{"formula": "a-InGaZnO4 (cooling rate 270 K/ps)", "case": "O atom (bonded to 2 In and 1 Ga; 3.29 Å from the defect) at an O vacancy (charge 0; the missing O was bonded to 2 Ga and 1 Zn; nearest metals Zn at 1.6 Å, Ga at 1.8 Å, Ga at 1.8 Å, Zn at 3.2 Å and In at 3.4 Å)", "xc": "HSE06 on r²SCAN geometries", "remark": "such values missed their lab check; a learned potential made the glass", "nuclear quadrupole coupling constant C_Q of ¹⁷O [MHz]": 4.66}